Simulation summary

Formula & Symmetry & Functional & Result \\
\hline
Ca3STe2 & P-3m1 & PET-OMat-S (machine-learned potential) & volume 29.4 Å³/atom \\
Ti3ZrHf2N6 & P3m1 & r2SCAN+D3(BJ) & density of states within about 0.4 eV of the Fermi level 0.302 states/eV per atom \\